Simulation summary

[DFT-r2SCAN] LaY6Al2 (space group C2/m) (remark: metallic, and in good metals electrons carry most of the heat): B/G = 1.61, compressional wave velocity = 4.30 km/s, transverse sound velocity = 2.51 km/s, average acoustic velocity = 2.78 km/s, TD = 266 K, theoretical minimum κL = 0.54 W/m-K
[DFT-r2SCAN] V2AuN (space group R-3m): partial DOS of V 3d states at EF per eV and V atom = 0.67, partial DOS of Au 5d states at EF per eV and Au atom = 0.11, partial DOS of N 2p states at EF per eV and N atom = 0.064
[DFT-r2SCAN] La2Ga3Al5 (space group Ibam): partial DOS of La 5d states at EF per eV and La atom = 0.90, partial DOS of La 4f states at EF per eV and La atom = 0.18, partial DOS of Ga 4s states at EF per eV and Ga atom = 0.13, partial DOS of Ga 4p states at EF per eV and Ga atom = 0.25, partial DOS of Al 3p states at EF per eV and Al atom = 0.22
[r²SCAN+rVV10] ordered Cd0.25Zn0.75Se (space group Amm2): ⟨q_Bader⟩(Cd) = 0.78 e, ⟨q_Bader⟩(Zn) = 0.84 e, ⟨q_Bader⟩(Se) = -0.82 e
[DFT-HSE06] Sc2GeSe4 (space group Fd-3m): theoretical band gap = 1.25 eV
[DFT-r2SCAN] V6AuAs (space group Pm-3): ⟨q_Bader⟩(V) = 0.59 e, ⟨q_Bader⟩(Au) = -2.03 e, ⟨q_Bader⟩(As) = -1.51 e
[DFT-r2SCAN] Y2(SO4)3 (space group R-3c): in-plane (ab) hole effective mass = 9.8 m_e, hole eff. mass (c direction) = 8.4 m_e
[r²SCAN+rVV10] BaSnTe2F (space group P4/nmm): ε2^inter(3 eV) = 8.3, ε2^inter(5 eV) = 5.1
[r²SCAN+rVV10] RbAgUS3 (space group Cmcm): Rb 4p orbital occupancy per atom = 6.0, Rb 4p-band center vs. VBM (occupied states) = -11.31 eV, Ag 4d orbital occupancy per atom = 9.7, Ag 4d-band center vs. VBM (occupied states) = -4.68 eV, U 6d orbital occupancy per atom = 2.4, U 5f orbital occupancy per atom = 2.9
[DFT-r2SCAN] CoNi3Zn (space group P21/m): mean Bader basin volume V_Bader of Co = 10.8 Å³, mean Bader basin volume V_Bader of Ni = 11.2 Å³, mean Bader basin volume V_Bader of Zn = 10.6 Å³
[DFT-HSE06] NiAlF5 (space group Immm): maximum magnitude of the atomic-sphere moment μ(Ni) = 1.76 μB
[DFT-r2SCAN] Ta2Pt9In (space group P4/mmm): minimum Ta–Pt interatomic distance = 2.71 Å, NN Pt–Pt separation = 2.78 Å, minimum Pt–In interatomic distance = 2.81 Å
[r²SCAN shifted to the HSE06 gap] Ba2In2O5 (space group I-42m): optical absorption edge at 1 μm⁻¹ (direct transitions only) = 3.33 eV, theoretical absorption onset energy minus bandgap = 0.31 eV, optical absorption edge at 10 μm⁻¹ (direct transitions only) = 3.92 eV, linear absorption coefficient (direct transitions, 589 nm) = 0.00 per μm, ideal solar cell efficiency η (thickness L = 0.5 μm, direct absorption) = 1.8 %
[r²SCAN+U] Li3Fe(BO3)2 (space group P-1): valence-band separation Ev1 − Ev2 within the VBM spin channel = 0.00 eV
[r²SCAN+rVV10] BrF4·2HF (space group Pc): H 1s orbital occupancy per atom = 0.3, H 1s-band center vs. VBM (occupied states) = -6.45 eV, Br 4p orbital occupancy per atom = 2.7, Br 4p-band center vs. VBM (occupied states) = -5.44 eV, F 2p orbital occupancy per atom = 5.4, F 2p-band center vs. VBM (occupied states) = -2.98 eV
[DFT-r2SCAN] Ca3Ni4P4 (space group Immm): minimum Ni–P interatomic distance = 2.18 Å, minimum Ca–P interatomic distance = 2.93 Å, minimum Ca–Ni interatomic distance = 2.97 Å